DFT results

Calculations on a Na-for-vanadium substitution (site 2 of 4) in SrV₄O₁₀ in P-1, no. 2 (on 1 of 8 sublattice sites) with SCAN+rVV10 yield a M_tot per cell of 2 Bohr magnetons and a largest local magnetic moment (spin contribution) of 0.742 Bohr magnetons.

With HSE, we obtain for a neutral Cr interstitial in BiCrF6 in R-3 (32-atom cell) a M_tot per cell of 18 Bohr magnetons and a largest local magnetic moment (spin contribution) of 3.308 Bohr magnetons.

Calculations on a Sn-for-As substitution in H₂CuFe₂As₂O₁₀ in P-1, no. 2 (on 1 of 4 sublattice sites) with WC (remark: not the ground state; doubtful) yield a M_tot per cell of 17 Bohr magnetons and a largest local magnetic moment (spin contribution) of 4.004 Bohr magnetons.

Calculations on a Cr-for-Cd substitution in cadmium selenide in Fm-3m, no. 225 (on 1 of 27 sublattice sites) with HSE yield a M_tot per cell of 4 Bohr magnetons and a largest local magnetic moment (spin contribution) of 3.275 Bohr magnetons.

With BEEF-vdW, we obtain for a neutral Mn vacancy in TiMnO4 in P2/c (24-atom cell) (remark: not the ground state) a M_tot per cell of 5 Bohr magnetons and a largest local magnetic moment (spin contribution) of 2.501 Bohr magnetons.

With r2SCANh, we obtain for an As-for-O substitution (4-fold site) in indium disilicate in Fd-3m, no. 227 (on 1 of 28 sublattice sites) a M_tot per cell of 1 Bohr magnetons and a largest local magnetic moment (spin contribution) of 0.220 Bohr magnetons.

With r2SCAN+D3(BJ)-ATM, we obtain for a neutral H interstitial in BaCu2GeS4 in P3121 (24-atom cell) a M_tot per cell of 1 Bohr magnetons and a largest local magnetic moment (spin contribution) of 0.191 Bohr magnetons.

With SCAN+rVV10, we obtain for a Cl-for-F substitution (site 3 of 3) in SrCrF₅ in C2/c, no. 15 (on 1 of 20 sublattice sites) a M_tot per cell of 12 Bohr magnetons and a largest local magnetic moment (spin contribution) of 2.826 Bohr magnetons.